First-principles data

Formula	Symmetry	Case	Functional	Result
HfZrMo2N4	#25	same cell size and shape as HfZrTi2N4	DFT (PBEsol)	mean distance to the nearest neighbour 2.151 Å; mean distance from the Mo site to its 6 nearest neighbours 2.157 Å
Cd8S4Se3Te	Pm	+2% uniaxial strain along [001], other dimensions held	DFT (PBE)	mean distance to the nearest neighbour 2.629 Å; shortest distance from Cd to its first shell of neighbours 2.575 Å; longest distance from Cd to its first shell of neighbours 2.860 Å
SiS2-type BeCl2	-	(001) in-plane biaxial strain of +3.6%, no out-of-plane cell relaxation	r2SCAN+D3(BJ)	mean distance to the nearest neighbour 2.028 Å; shortest distance from Cl to its first shell of neighbours 2.028 Å; longest distance from Cl to its first shell of neighbours 2.028 Å
Ti4CN3	#166	(0001) in-plane biaxial strain of +1.5%, no out-of-plane cell relaxation	DFT (PBEsol)	mean distance to the nearest neighbour 2.129 Å; shortest distance from Ti to its first shell of neighbours 2.125 Å; longest distance from Ti to its first shell of neighbours 2.156 Å